Calculated properties

Crystal; Space group; System; Functional; Remark; Result; lab value
CrI2Cl; -; sheet; WC; -; E_vac − E_VBM 5.88 eV; -
WMoS4; Cmmm; -; r²SCAN; -; formation energy -0.54 eV per atom; -
cubic In(001) surface; Im-3m; 5.6 Å thick film; r2SCAN+D4; doubtful: the k-mesh, or the interpolation on it, may be too coarse; density of states within about 0.2 eV of the Fermi energy 0.529 states/eV per atom; -
wurtzite MgO; P63mc; (11-20) surface, 6.6 Å film; HSE06@PBE; -; electron affinity χ 2.32 eV; MgO (Fm-3m): electron affinity = 1.2 eV
rhombohedral TiTaC2(11-20) surface; R-3m; 9.3 Å thick film; WC; -; workfunction 3.84 eV; -
orthorhombic SbP; Aem2; atomically thin sheet, 4 layers thick; PBE+D3(BJ); -; energy of cleavage 0.79 J m-2; -
CoPdSi2; P21; -; PET-OMat-S (machine-learned potential); -; formation energy -0.41 eV per atom; -
triclinic Al5InAs2P4; P1; -; PBEsol; -; average bond length from As to its 4 closest atoms 2.485 angstrom; -
rutile GeO2(001) surface; -; 8.7 Å thick film; PBE0@PBE; -; electron affinity χ 5.79 eV; -
trigonal Bi2Se; P-3m1; Te_Se defect (6-fold site), site fraction 1/12; PBEsol; -; substitution energy 0.33 eV; -
Li3Ag; Pm-3m; -; PBEsol; -; calculated band-gap energy 0.00 eV; -
B2 NiMn; -; -; vdW-DF-cx; -; net spin moment 2.17 μB per atom; -
HfSiO4; P63mc; (10-10) surface, 5.1 Å film; PBEsol; -; electron affinity χ 3.04 eV; -
monoclinic ordered W0.5Mo0.5Te2; C2/m; atomically thin sheet, thickness 1 layer; LDA; -; electron affinity χ 4.00 eV; -
hexagonal CrMoN2; P63/mmc; -; revPBE; -; density of states within about 0.4 eV of the Fermi energy 0.598 states/eV per atom; -
epsilon-Hf3N2; -; -; PBE; -; calculated band-gap energy 0.00 eV; -
monoclinic ZrTa4C5(100) surface; C2/m; 18.3 Å thick film; PBE; -; calculated band-gap energy 0.00 eV; -
zincblende ZnSe(110) surface; -; 4.0 Å thick film; PBEsol; -; surface energy σ 0.34 J m-2; surface energy = 0.6 J/m² ((110) face, fracture energy, fracture experiments)
MnP-type PtGe; Pnma; (001) surface, 12.3 Å film; LDA; doubtful; density of states within about 0.2 eV of the Fermi energy 0.374 states/eV per atom; -
trigonal FeCo2(0001) surface; P-3m1; 12.1 Å thick film; PBEsol; -; "avg. NN distance rNN 2.453 angstrom; vertical distance between the film's topmost and bottommost nuclei 10.06 angstrom; smallest interatomic separation 2.443 angstrom"; -
wurtzite HgSe(11-20) surface; -; 6.5 Å thick film; PBEsol; -; surface energy σ 0.19 J m-2; -
TaW2; -; (10-10) thin film, approx. thickness: 8 Å, orientation: {211} (parent cubic basis); vdW-DF-cx; -; density of states within about 0.2 eV of the Fermi energy 0.989 states/eV per atom; -
tetragonal Ga2AlP2Sb(100) surface; I-4m2; 6.1 Å thick film; PBE; -; calculated band-gap energy 0.00 eV; -
Na2Se; -; (110) thin film, ca. 10 Å thick, outermost sodium exchanged for silver; PBE; -; E_vac − E_VBM 5.51 eV; -